DFT results

TASK on r²SCAN geometries predicts that ZnS in the cubic F-43m structure with 1.56% of the S atoms replaced by Br (4.0×10²⁰ cm⁻³) (neutral dopants in a periodic supercell, undoped r2SCAN lattice parameters, without SOC) (remark: the same calculation in HSE06 missed its lab check) has a Fermi level relative to the valence band maximum of 4.411 eV, a shift of the absorption edge to higher energy of 0.654 eV, a conduction-electron optical mass m_opt of 0.402 m0 and an ωp (unscreened) of 1.17 eV.

TASK on r²SCAN geometries gives SnO2 (P42/mnm) with P on 2.08% of the Sn sites (5.7×10²⁰ cm⁻³) (periodic array of neutral dopants, at the undoped r2SCAN lattice, no spin-orbit coupling) (remark: the same calculation in HSE06 missed its lab check) a Fermi level relative to the valence band maximum of 3.300 eV, a shift of the absorption edge to higher energy of 0.775 eV, a conduction-electron optical mass m_opt of 0.355 m0 and an ωp (unscreened) of 1.49 eV.